First-principles data

Cu3P2O8 (R3, #146), Si_P center (site 2 of 2), 1/4 substitution by PBEsol+DMFT (remark: not the ground state) -> long-time d-shell moment in the paramagnet (maximum over sites) 0.872 Bohr magnetons, maximum short-time (τ = 0) d-shell moment 0.952 Bohr magnetons
Ge2C (I-4m2, #119), N_C center, 25% N-doped by LAK -> mean density of states in a window of roughly ±0.4 eV centred on EF 0.139 states/eV per atom
ZrS3 (P2_1/m, #11), Sn_Zr center, 1/8 substitution by DFT (LDA) (remark: doubtful: it includes the strain energy of another functional's geometry) -> substitution energy E_sub 5.1 eV
Mn2Fe3Pd(010) surface (C2/m, #12), t_film = 7.0 Å by DFT-PBEsol (remark: doubtful) -> work function φ 4.5 eV
RbK5P2(11-20) surface (P3m1, #156), t_film = 5.7 Å by DFT-r2SCAN -> γ_surf 0.2 J/m^2
WMo (Amm2) by EAM (force field) -> atomic volume 16 Å^3/atom
BeO (P6_3/m, #176), H_i^0 center, simulation box of 36 atoms by PBEsol+D3(BJ) -> net magnetic moment of the simulation cell (spin only) 1 Bohr magnetons, largest local magnetic moment (spin contribution) 0.243 Bohr magnetons
Nb2RhAl3 (P6_3/mmc, #194), Nb_Rh^0 center, simulation box of 36 atoms by r2SCAN+SOC -> mean density of states in a window of roughly ±0.4 eV centred on EF 0.585 states/eV per atom
Rb2Mn3O4 (P-1), Al substituting for Mn (site 2 of 2), 1 in 12 by DFT-HSE06 (remark: not the ground state) -> calculated largest energy gap near the Fermi level 0.783 eV, calculated electronic gap between occupied and empty levels 0.385 eV, net magnetic moment of the simulation cell (spin only) 54 Bohr magnetons, largest local magnetic moment (spin contribution) 4.247 Bohr magnetons
ScFeSi (P4/nmm, #129) by DFT-PBEsol -> enthalpy of formation -0.7 eV per atom
Ga2Al2N3P (Cmm2, #35), P_N^0 center (site 2 of 2), 32-atom cell, μi = μi(pure element) by r2SCAN+D3(BJ) (remark: doubtful: it includes the strain energy of another functional's geometry) -> ΔEf 1.3 eV
InHBr (C2/m, #12), In_i^0 center, 36-atom cell, μi = μi(pure element) by DFT-PBEsol -> ΔEf 1.1 eV
BiTe2 (C2/m, #12), 2D slab, 1L by r2SCAN+D3(BJ) -> average nearest-neighbor distance 2.838 Å, z_max − z_min of the atomic positions 3.714 Å, length of lattice vector a 4.470 Å, b 16.60 Å
AgNiTe2 (R-3m, #166), V_Te^0 center, 28-atom cell, μi = μi(pure element) by DFT-HSE06 (remark: doubtful: it includes the strain energy of another functional's geometry) -> ΔEf 0.7 eV
Sc3Pt2Ga3, (10-10) film, about 12 Å thick (on the ordered crystal's own axes), with Ir for the outermost Pt by DFT-HSE06 -> work function φ 3.3 eV
EuNiGe3 (I4mm, #107), Xe_i^0 center, simulation box of 25 atoms by optPBE-vdW -> mean density of states in a window of roughly ±0.4 eV centred on EF 0.924 states/eV per atom, DOS spin polarization near EF 61.48 %, net magnetic moment of the simulation cell (spin only) 33.52 Bohr magnetons, largest local magnetic moment (spin contribution) 6.501 Bohr magnetons
CoNi5Zn6 (Cmmm), (010) surface, 17.4 Å film by DFT-r2SCAN -> γ_surf 1.8 J/m^2
PtAg (Pmmn) by DFT-r2SCAN (remark: doubtful) -> enthalpy of formation 0.0 eV per atom
La2RuSi(11-20) surface (R3m, #160), t_film = 4.2 Å by PET-MAD-S 1.6 (machine-learned potential) -> γ_surf 1.0 J/m^2
BeCdHg2Te4 (I-4) by DFT-r2SCAN -> CBM effective mass 0.07 m_e
ScHfPt (Pnma), neutral Sc-on-Pt antisite, 24-atom cell, from the pure elements by SevenNet-l3i5 (machine-learned potential) -> ΔEf 4.1 eV
Zr4Co5RhNi6 (Fmmm, #69) by PET-OMat-S (machine-learned potential) -> atomic volume 13 Å^3/atom
BaAgO2 (P4/mmm, #123) by DFT (LDA) -> mean density of states in a window of roughly ±0.4 eV centred on EF 0.274 states/eV per atom
TeSe2 (C2, #5), 2D slab, number of layers: 5 by HISS (remark: doubtful) -> harmonic mean of the directional hole effective masses 0.447 m_e
Rb2GeBr2I2(100) surface (I4/mmm, #139), t_film = 13.6 Å by r2SCAN+SOC (remark: doubtful: it includes the strain energy of another functional's geometry) -> γ_surf 0.2 J/m^2
TiRuCoAl(110) surface (F-43m, #216), t_film = 4.2 Å by DFT-PBEsol (remark: doubtful) -> mean density of states in a window of roughly ±0.2 eV centred on EF 0.846 states/eV per atom
NbMoO4(100) surface (I-4m2, #119), t_film = 6.0 Å by DFT-PBEsol -> γ_surf 1.4 J/m^2
Li2CuAs (Cmcm, #63) by DFT-r2SCAN -> Voigt–Reuss–Hill shear modulus 29.42 GPa, VRH-averaged elastic modulus E 71.87 GPa, VRH Poisson's ratio 0.222, aggregate compressional wave velocity VP 4.553 km/s, vt (polycrystal) 2.723 km/s, Debye temperature from elastic constants 356.5 K
Fe5Si(10-10) surface (P-3m1, #164), t_film = 13.6 Å by DFT-r2SCAN (remark: doubtful: it includes the strain energy of another functional's geometry) -> γ_surf 2.5 J/m^2
ScIn2GaN4(010) surface (C2/m, #12), t_film = 8.0 Å by DFT-r2SCAN -> average nearest-neighbor distance 2.128 Å, film thickness (nucleus to nucleus) 6.473 Å, minimum interatomic distance 2.007 Å
RhPd3 (I4/mmm), (100) surface, 7.7 Å film by DFT-HSE06 -> net spin moment 0.7 μ_B/atom
Ti2VMoC4 (R3m, #160), W_V center, 1/4 substitution by DFT-r2SCAN -> substitution energy E_sub 0.9 eV